Computed values

| Crystal | Space group | Method | Remark | E_f [eV atom⁻¹] |
|---|---|---|---|---|
| Cu2HgSiSSe3 | Cm | WC | doubtful: it includes the strain energy of another functional's geometry | -0.31 |
| NaKO | R3m | RPA@r2SCAN | doubtful: it includes the strain energy of another functional's geometry | -1.25 |